Simulation summary

## nonpolar orthorhombic Pbcn polymorph of HfO2 at cation fractions of 3.12% Lu and 3.12% Ta, zero pressure, one Hf30LuTaO64 SQS
r2SCAN+rVV10 results
mean Bader charge on Lu atoms: 2.23 e
mean Bader charge on Hf atoms: 2.74 e
mean Bader charge on Ta atoms: 3.06 e
mean Bader charge on O atoms: -1.37 e

## a-In–Ga–Zn–O with cation ratio In:Ga:Zn = 1:1:2, O atom (bonded to 2 In and 2 Zn at 2.03 to 2.32 Å), quenched structure 4, no defects
DFT-r2SCAN results
remark: such values missed their lab check; a learned potential made the glass; the sign means little, as η is near 1
NQCC C_Q for ¹⁷O: 2.13 MHz
electric-field-gradient (EFG) asymmetry η: 0.98

## nitrogen in-diffusion at Cu(100), N coverage 1.7 atoms/nm², from the most stable surface site to the most stable subsurface site up to 2.15 Å deep
rev-vdW-DF2 results
overall electronic energy barrier (w/o ZPVE): 1.82 eV
barrier zero-point correction ΔZPE: -0.02 eV
prefactor of the rate constant at 300 °C: 6e+12 s⁻¹

## the gas-phase abstraction Ir(EtCp)(chd) + CH3 → Ir(cyclo[C(CH2CH2)CHCHCHCH])(chd) + CH4, chd: 1,3-cyclohexadiene
transition-state theory with Eckart tunneling on PW6B95-D3(BJ)//ωB97X-D3(BJ) results
remark: not checked against measurements
common logarithm of the high-pressure limiting rate coefficient in cm³ molecule⁻¹ s⁻¹ at 100 °C: -19.0
common logarithm of the high-pressure limiting rate coefficient in cm³ molecule⁻¹ s⁻¹ at 200 °C: -18.0
common logarithm of the high-pressure limiting rate coefficient in cm³ molecule⁻¹ s⁻¹ at 300 °C: -17.3
common logarithm of the high-pressure limiting rate coefficient in cm³ molecule⁻¹ s⁻¹ at 400 °C: -16.7